r2SCAN+rVV10 gives AsSeF [P2<sub>1</sub>/c] a shear modulus of 12 GPa and a Young's modulus of 29 GPa.
DFT-r2SCAN predicts that the (123) MgAl<sub>2</sub>SnN<sub>4</sub> surface [I-4] (remark: may be polar) has a surface energy of 2.54 J/m2.
r2SCAN+rVV10 gives ZnInAsSe [R3m] a formation energy of -0.54 eV/atom.
r2SCAN+rVV10 gives Sr<sub>2</sub>Mg<sub>2</sub>As<sub>2</sub>S [R-3m] a net magnetic moment of 0.00 μB/atom.
DFT-r2SCAN gives gadolinium molybdate [Ia-3d] a formation energy of -2.65 eV/atom.
DFT-HSE06 predicts that Be<sub>2</sub>Si<sub>3</sub>CN<sub>4</sub> [P-4m2] has a computed band gap of 3.12 eV.
DFT-HSE06 predicts that Ir2O3 [R-3c] has a computed band gap of 2.66 eV.
DFT-r2SCAN gives CuTaS<sub>2</sub> [P-3m1] a bulk modulus of 52 GPa.
DFT-r2SCAN gives Ni<sub>5</sub>AlGe<sub>3</sub> [P6<sub>3</sub>/mcm] a volume of 12.1 Å³/atom.
DFT-r2SCAN predicts that Ni<sub>3</sub>Cd<sub>2</sub>Ga<sub>2</sub> [I4/mmm] has a volume of 14.0 Å³/atom.
DFT-r2SCAN gives W2CoIr3 [P21/m] a net magnetic moment of 0.00 μB/atom.
DFT-r2SCAN predicts that ordered BaZr<sub>0.75</sub>Ti<sub>0.25</sub>O<sub>3</sub> [I4mm] has a formation energy of -3.54 eV/atom.
DFT-r2SCAN predicts that NiRh4Ga3 [Pmmm] has a density of 10.65 g/cm³, an energy above competing phases of 13 meV/atom, a cohesive energy of 4.95 eV/atom and a states at Fermi level of 0.32 per eV per atom.
DFT-r2SCAN predicts that SD-Li<sub>2</sub>PO<sub>2</sub>N has a density of 2.65 g/cm³ and a cohesive energy of 4.89 eV/atom.
r2SCAN+rVV10 predicts that potassium trichlorocuprate(I) [Pnma] has a volume of 24.9 Å³/atom.
DFT-HSE06 predicts that rock-salt SnTe [Fm-3m] has a computed least direct gap of 0.17 eV. When it is measured, the band gap is 0.3 eV (NaCl type).
r2SCAN+rVV10 gives Be<sub>5</sub>O<sub>4</sub>Te [P-42<sub>1</sub>m] (remark: no self-trapped carrier was found) a hole self-trapping energy of 0.00 eV.
evGW0 from r2SCAN gives germanium diselenide [Fdd2] a least direct gap by evGW0 of 3.14 eV. As measured, GeSe2 (P21/c) has a band gap of 2.5 eV (crystalline).
DFT-r2SCAN gives Ti<sub>9</sub>O<sub>2</sub>N<sub>8</sub> [P-1] a bulk modulus of 250 GPa.
DFT-r2SCAN predicts that tin(IV) selenite [Pa-3] has a density of 4.44 g/cm³, an energy above competing phases of -46 meV/atom and a cohesive energy of 3.93 eV/atom. In the lab, it shows a density of 4.534 g/cm³ (α, cubic, single crystal, calculated from X-ray cell).
r2SCAN+rVV10 gives CsSc<sub>12</sub>Te<sub>15</sub> [P-62m] a bulk modulus of 28 GPa.
DFT-r2SCAN predicts that the (212) surface of ZrZnAl2 [P4/mmm] has a work function of 4.14 eV.
DFT-r2SCAN predicts that RbGaPo<sub>2</sub> [C2/c] has a volume of 41.6 Å³/atom.
DFT-r2SCAN gives Hf<sub>2</sub>Ni [I4/mcm] a spin polarisation of the current, negative for the minority spin of 0.00 %, a lowest plasma frequency of any direction of 1.87 eV, a highest plasma frequency of any direction of 2.29 eV, a resistivity times mean free path of 29.4 10⁻¹⁶ Ω m², a resistivity times mean free path, along the best axis of 24.0 10⁻¹⁶ Ω m² and a resistivity times mean free path, along the worst axis of 33.2 10⁻¹⁶ Ω m².
DFT-HSE06 predicts that Y2Ru2O7 [Fd-3m] has a computed least direct gap of 1.79 eV and a computed band gap with spin-orbit coupling of 1.58 eV.
DFT-HSE06 gives Ge<sub>2</sub>ON<sub>2</sub> [Cmc2<sub>1</sub>] a computed least direct gap of 4.65 eV.
DFT-r2SCAN predicts that NiThN<sub>2</sub> [P4/mmm] has a bulk modulus of 218 GPa.
HSEsol gives Mg8AlTe6Se3 [P1] a volume of 30.2 Å³/atom.
r2SCAN+rVV10 gives Sc<sub>3</sub>Zr<sub>7</sub>Pt<sub>7</sub>Au<sub>3</sub>Pb<sub>7</sub>Sn<sub>3</sub> [R3m] a bulk modulus of 127 GPa.
DFT-r2SCAN predicts that the (131) La<sub>2</sub>Hf<sub>3</sub>N<sub>6</sub> surface [C2/m] has a surface energy of 0.92 J/m2.
DFT-r2SCAN gives the (010) surface of Pb2As2O7 [C2] a surface energy of 0.22 J/m2.
DFT-r2SCAN gives LiZn<sub>6</sub>NbMo<sub>16</sub>O<sub>56</sub> [P1] (remark: the magnetic order is undecided) a largest atomic moment of 0.86 μB, a magnetisation of 0.02 T and a lead of parallel spins over the best other order of 0.0 meV per magnetic atom.